Computed values

TaNb$_2$N$_3$ in P4/mmm, tetragonal by optB86b-vdW (remark: without LO-TO splitting) => highest-frequency Γ mode without LO–TO splitting 558 cm^-1
RuPdP in F$\bar{4}$3m, cubic by SevenNet-l3i5 (machine-learned potential) => heat of formation -0.4 eV/atom
Sb$_2$ScAlO$_6$ in R3m, rhombohedral, +2.25% shear strain between [1-100] and [0001] by hybrid DFT (HSE06) => calculated minimum direct energy gap 4.463 eV
TaReS$_3$Se in P3m1, trigonal by rVV10 => calculated band gap E$_g$ 0.0 eV
CoAsO$_4$ in C2/m, monoclinic by MACE-MPA-0+D3(BJ) (machine-learned potential) (remark: without LO-TO splitting) => highest-frequency Γ mode without LO–TO splitting 604 cm^-1
ZrSe$_5$ in Cmcm, orthorhombic by optPBE-vdW (remark: without LO-TO splitting) => highest-frequency Γ mode without LO–TO splitting 289 cm^-1
LiSe$_8$ in P$\bar{1}$, triclinic by rVV10 (remark: without LO-TO splitting) => highest-frequency Γ mode without LO–TO splitting 349 cm^-1
Zn$_3$Au$_4$Sn in Im$\bar{3}$m, cubic by OFR2 => calculated band gap E$_g$ 0.0 eV
B-vanadium(V) oxide in C2/c, monoclinic, +4.5% biaxial strain in the (010) plane, other dimensions held by DFT (r2SCAN) => average nearest-neighbor distance 1.689 Å, shortest O–neighbor distance in the first coordination shell 1.627 Å, first-shell O bond distance (max.) 1.821 Å
BaAuZn$_2$ in R$\bar{3}$m, rhombohedral, on the lattice of BaPdZn2 by DFT (r2SCAN) => average nearest-neighbor distance 2.783 Å, average distance from the Au site to its 6 nearest neighbors 2.598 Å
inverse Heusler Fe$_2$CoSi in F$\bar{4}$3m, cubic, -0.75% biaxial strain in the (001) plane by DFT (LDA) => average volume per atom 10 Å³/atom
ScBiS$_3$ in R3c, rhombohedral, +0.8% uniaxial strain along [1-100] by r²SCANh => calculated minimum direct energy gap 2.501 eV, energy difference ΔE with respect to the unstrained lattice 0.311 meV per atom, σ (uniaxial, tension positive) 0.516 GPa
YOs$_2$P$_2$ in I4/mmm, tetragonal by optB88-vdW => density of states N(E) averaged over approximately E$_F$ ± 0.2 eV 0.331 states/eV per atom
NiO in R-3m by PBEsol+SOC => maximum spin magnetic moment on a single atom 1.260 Bohr magnetons, maximum absolute local orbital moment 0.121 Bohr magnetons; vs measured: ordered moment 2 μB (rhombohedral, for Ni, neutron diffraction)
Mg$_2$CdZnSe$_4$ in I$\bar{4}$2m, tetragonal by PET-OMAD-S+D3(BJ) (machine-learned potential) => Hill-averaged shear modulus G$_H$ 14.85 GPa, Hill-averaged Young's modulus 40.83 GPa, elastic constant C$_{11}$ 66.43 GPa, elastic constant C$_{12}$ 49.40 GPa, elastic constant C$_{13}$ 48.26 GPa, elastic constant C$_{33}$ 64.37 GPa
PbBiO$_2$F in P2$_1$/m, monoclinic by mBJ => calculated band gap E$_g$ 3.3 eV